{"compound": "ordered Sc0.125Al0.875N", "space_group": "Cm", "system": "substitutional La on the Sc site (La_Sc), chemically ordered alloy", "method": "DD-RSH-CAM", "distance from the La atom to its nearest neighbour, N (charge +2) [Å]": 2.20, "displacement of the La atom from the lattice site (charge +2) [Å]": 0.16, "distance from the La atom to its nearest neighbour, N (charge +1) [Å]": 2.22, "displacement of the La atom from the lattice site (charge +1) [Å]": 0.17}
{"compound": "BN", "space_group": "F-43m", "system": "substitutional La on the B site (La_B)", "method": "HSE06", "distance from the La atom to its nearest neighbour, N (charge +2) [Å]": 1.88, "displacement of the La atom from the lattice site (charge +2) [Å]": 0.34, "distance from the La atom to its nearest neighbour, N (charge +1) [Å]": 1.96, "displacement of the La atom from the lattice site (charge +1) [Å]": 0.20, "distance from the La atom to its nearest neighbour, N (charge 0) [Å]": 2.03, "displacement of the La atom from the lattice site (charge 0) [Å]": 0.02}